A 2D form of SnSb₂Te₄ was studied in hybrid DFT (HSE06) (remark: doubtful: the step to a band edge, which was taken from another method's bands, may not hold here), where its calculated band gap E_g equals 0.8 eV. Measurements on unstrained La2O3 (P-3m1) find a band gap of 6.0 eV (indirect, approximate). Within HSE06@PBE, A-type lanthana (+1% uniaxial strain along [0001]) is found to have a calculated band gap E_g of 5.8 eV. tetragonal Zr₂CN (P4/mmm) (+3% biaxial strain in the (100) plane) was studied in DFT (PBEsol), where its calculated band gap E_g equals 0.0 eV. Pb2STe (Pm) was studied in B3LYP, where its calculated band gap E_g equals 1.4 eV. tetragonal Al₄Ba (I4/mmm) (at 6 GPa) was studied in DFT (r2SCAN), where its calculated band gap E_g equals 0.0 eV. As measured, C (Fd-3m) has a band gap of 5.47 eV (diamond, 300 K). Within AM05, C (Fd-3m) is found to have a calculated band gap E_g of 4.0 eV. Within DFT-LDA, orthorhombic CsGe₃P₃ (Pmc2₁) is found to have a calculated band gap E_g of 0.6 eV. In experiments on SiO2 (P3221), the band gap is 9.0 eV (quartz, approximate). Within PBEsol+D3(BJ), quartz (silica) (P3₂21) is found to have a calculated band gap E_g of 5.5 eV. tetragonal ZnMg₂O₃ (I4/mmm) was studied in LDA (VWN), where its calculated band gap E_g equals 2.4 eV. Experimentally, unstrained Mg3P2 (Ia-3) has a band gap of 1.6 eV (approximate value). Within DFT (PBE), cubic Mg₃P₂ (magnesium phosphide) (Pn3̄m) (-0.75% biaxial strain in the (111) plane) is found to have a calculated band gap E_g of 1.0 eV. tetragonal BiNaCs₂I₆ (P4/mmm) (P4/mmm order with 67% unlike pairs) was studied in hybrid DFT (HSE06), where its calculated band gap E_g equals 1.3 eV. When unstrained CdS (greenockite, P63mc) is measured, the band gap is 2.4 eV. Within HSE06@PBE, greenockite (cadmium sulphide) (-2.4% biaxial strain in the (11-20) plane) is found to have a calculated band gap E_g of 2.1 eV.